Calculated properties

Formula  Space group  Method  Average DOS within approximately ±0.4 eV of the Fermi level [states/eV per atom]  Enthalpy of mixing ΔH_mix from the F-43m end members GaAs and GaN [meV/atom]
cubic Ga4As3N  P-43m, No. 215  MS-B86bl  0.177  209.3